Calculated properties

* Ag2GaAlO4 (I-4, tetragonal): PBEsol (remark: doubtful: the gap is so narrow that the bands may be inverted) mean electron effective mass 0.23 m_e